Simulation summary

Compound; Space group; Case; Method; Remark; Result
Tb12P3Se10; No. 166; -; r2SCAN, for the best-conducting or the mean polarisation; -; first plasmon energy Ep (best-conducting or mean polarisation) 1.88 eV
Rh3Te4; No. 194; -; r2SCAN, for the best-conducting or the mean polarisation; above a zero of ε1 at 3.28 eV that is too damped to count; first plasmon energy Ep (best-conducting or mean polarisation) 20.66 eV
Cu4Mg4LiGe4; No. 111; -; r2SCAN+rVV10, for the best-conducting or the mean polarisation; -; first plasmon energy Ep (best-conducting or mean polarisation) 1.90 eV
Ni3Ba4H12; No. 229; wavelength: 555, thickness: 200; PBEsol, for the best-conducting or the mean polarisation; above a zero of ε1 at 0.33 eV that is too damped to count; first plasmon energy Ep (best-conducting or mean polarisation) 1.59 eV
AgPdMg2GeSb; No. 24; -; r2SCAN+rVV10, for the best-conducting or the mean polarisation; -; first plasmon energy Ep (best-conducting or mean polarisation) 2.14 eV
ordered Hf0.5Zr0.5N; No. 123; wavelength: 633, thickness: 10; r2SCAN, for the best-conducting or the mean polarisation; -; first plasmon energy Ep (best-conducting or mean polarisation) 3.40 eV
HfCaH4; No. 141; -; r2SCAN, for the best-conducting or the mean polarisation; above a zero of ε1 at 2.09 eV that is too damped to count; first plasmon energy Ep (best-conducting or mean polarisation) 5.90 eV
K2ZnSb; R3m; -; r2SCAN, for the best-conducting or the mean polarisation; above a zero of ε1 at 0.82 eV that is too damped to count; first plasmon energy Ep (best-conducting or mean polarisation) 8.34 eV
PbLa2Se; No. 123; wavelength: 633, thickness: 10; r2SCAN, for the best-conducting or the mean polarisation; above a zero of ε1 at 0.41 eV that is too damped to count; first plasmon energy Ep (best-conducting or mean polarisation) 11.32 eV
Bi3Sr4Br; No. 221; -; r2SCAN+rVV10, for the best-conducting or the mean polarisation; above a zero of ε1 at 0.48 eV that is too damped to count; first plasmon energy Ep (best-conducting or mean polarisation) 1.64 eV
Ga5MgO8; No. 212; -; r2SCAN, for the best-conducting or the mean polarisation; -; first plasmon energy Ep (best-conducting or mean polarisation) 1.69 eV
Si12C13P; No. 82; -; r2SCAN, for the best-conducting or the mean polarisation; -; first plasmon energy Ep (best-conducting or mean polarisation) 1.31 eV
Mg13GeO12; No. 166; -; r2SCAN, for the best-conducting or the mean polarisation; -; first plasmon energy Ep (best-conducting or mean polarisation) 1.68 eV
Ti2HfSc5N8; No. 10; -; r2SCAN, for the best-conducting or the mean polarisation; -; first plasmon energy Ep (best-conducting or mean polarisation) 2.00 eV
GaBi2O6; No. 136; -; r2SCAN, for the best-conducting or the mean polarisation; -; first plasmon energy Ep (best-conducting or mean polarisation) 1.15 eV
HfSc2LiO2N2; No. 47; -; r2SCAN, for the best-conducting or the mean polarisation; -; first plasmon energy Ep (best-conducting or mean polarisation) 2.21 eV
Cd2Li; No. 180; -; r2SCAN, for the best-conducting or the mean polarisation; -; first plasmon energy Ep (best-conducting or mean polarisation) 8.31 eV
HfSc3N4; No. 65; wavelength: 633, thickness: 10; r2SCAN, for the best-conducting or the mean polarisation; -; "first plasmon energy Ep (best-conducting or mean polarisation) 1.86 eV; ħω at interband Im ε = 1 (best-conducting or mean polarization) 0.55 eV"
NbN; No. 225; -; r2SCAN, for the best-conducting or the mean polarisation; above a zero of ε1 at 3.73 eV that is too damped to count; first plasmon energy Ep (best-conducting or mean polarisation) 16.24 eV
ScGa2Al; P4/mmm; -; r2SCAN, for the best-conducting or the mean polarisation; above a zero of ε1 at 1.13 eV that is too damped to count; first plasmon energy Ep (best-conducting or mean polarisation) 14.98 eV
Ga8Co5; No. 123; wavelength: 555, thickness: 10; r2SCAN, for the best-conducting or the mean polarisation; above a zero of ε1 at 0.28 eV that is too damped to count; first plasmon energy Ep (best-conducting or mean polarisation) 15.48 eV
K3C4S; R-3m; -; r2SCAN+rVV10, for the best-conducting or the mean polarisation; -; first plasmon energy Ep (best-conducting or mean polarisation) 1.77 eV
ZrTe2; No. 166; -; r2SCAN+D4, for the best-conducting or the mean polarisation; -; first plasmon energy Ep (best-conducting or mean polarisation) 0.43 eV
pseudobrookite-type Ti3O5; -; -; r2SCAN, for the best-conducting or the mean polarisation; above a zero of ε1 at 1.14 eV that is too damped to count; first plasmon energy Ep (best-conducting or mean polarisation) 11.85 eV
Y2Ca2TeSe3; No. 139; -; r2SCAN, for the best-conducting or the mean polarisation; -; first plasmon energy Ep (best-conducting or mean polarisation) 1.90 eV
rocksalt TaC; No. 225; wavelength: 633, thickness: 10; r2SCAN, for the best-conducting or the mean polarisation; above a zero of ε1 at 2.72 eV that is too damped to count; first plasmon energy Ep (best-conducting or mean polarisation) 18.51 eV
HfEr4As2Se2S; No. 71; -; r2SCAN+rVV10, for the best-conducting or the mean polarisation; -; first plasmon energy Ep (best-conducting or mean polarisation) 2.10 eV
Ruddlesden-Popper RuBa2O4; -; -; r2SCAN, for the best-conducting or the mean polarisation; -; first plasmon energy Ep (best-conducting or mean polarisation) 1.25 eV
Mo2Fe2LaSr3O12; No. 81; wavelength: 633, thickness: 10; r2SCAN, for the best-conducting or the mean polarisation; -; first plasmon energy Ep (best-conducting or mean polarisation) 1.39 eV
Cs2Ba3O; Pmmn; -; r2SCAN, for the best-conducting or the mean polarisation; -; first plasmon energy Ep (best-conducting or mean polarisation) 3.19 eV
KTe2; No. 139; -; r2SCAN, for the best-conducting or the mean polarisation; -; first plasmon energy Ep (best-conducting or mean polarisation) 4.28 eV
Tb4HfAl15; R-3m; -; r2SCAN, for the best-conducting or the mean polarisation; above a zero of ε1 at 0.67 eV that is too damped to count; first plasmon energy Ep (best-conducting or mean polarisation) 15.34 eV